{"formula": "NbO2", "sg": "P63/mmc", "expt.": "NbO2 (I41/a): formation enthalpy = -796.2 kJ/mol (298 K)", "xc": "DFT-LDA", "formation energy [eV/atom]": -2.65}
{"formula": "wurtzite GaP", "sg": "P63mc", "case": "(11-20) surface, 9.7 Å film", "xc": "DFT (PBE)", "mean distance to the nearest neighbour [Å]": 2.354, "distance between the film's outermost nuclei [Å]": 8.105, "shortest distance between two atoms [Å]": 2.316}
{"formula": "MoGe2", "case": "(001) film, about 12 Å thick, with As for the outermost Ge", "xc": "DFT-LDA", "density of states within about 0.2 eV of the Fermi level [states/eV per atom]": 0.793}
{"formula": "LuAgSe2", "sg": "P212121", "case": "(001) surface, 13.4 Å film", "xc": "MACE-MPA-0 (machine-learned potential)", "surface energy [J/m2]": 0.44}
{"formula": "NbW2MoSe8", "sg": "Pmm2", "case": "neutral antisite Se on the W sublattice (site 2 of 2), 24-atom supercell, referenced to the pure elements", "xc": "rSCAN", "remark": "doubtful: it includes the strain energy of another functional's geometry", "formation energy [eV]": 5.45}
{"formula": "HfZr4Ta3S16", "sg": "P3m1", "xc": "PBE+D3(BJ)", "density of states within about 0.4 eV of the Fermi level [states/eV per atom]": 0.270, "energy of mixing from HfZrS4 and ZrTaS4 in the P-3m1 structure [meV/atom]": 5.855}
{"formula": "platinum", "case": "(001) film, approximately 10 Å thick, with Rh on the outermost Pt sites", "xc": "DFT (PBEsol)", "density of states within about 0.2 eV of the Fermi level [states/eV per atom]": 2.120}
{"formula": "CoAuAs2S2", "sg": "P21", "xc": "MACE-MPA-0 (machine-learned potential)", "remark": "without LO-TO splitting", "highest zone-center phonon frequency [cm-1]": 327}
{"formula": "AlBN2", "sg": "P3m1", "case": "neutral antisite B on the Al sublattice, 36-atom supercell, referenced to the pure elements", "xc": "MACE-MPA-0 (machine-learned potential)", "formation energy [eV]": 0.25}
{"formula": "ordered W0.5Mo0.5S1.5Se0.5", "sg": "Pm", "case": "sheet, 1 monolayer", "xc": "PET-MAD-S 1.6+D3(BJ) (machine-learned potential)", "cleavage energy [J/m2]": 0.47}
{"formula": "AgCu3O2", "sg": "Cmce", "xc": "DFT (PBEsol)", "volume [Å³/atom]": 13.8}
{"formula": "HfZrC2", "sg": "R-3m", "case": "Mo substituting for Hf, 1 in 7", "xc": "r2SCAN meta-GGA", "density of states within about 0.4 eV of the Fermi level [states/eV per atom]": 0.192}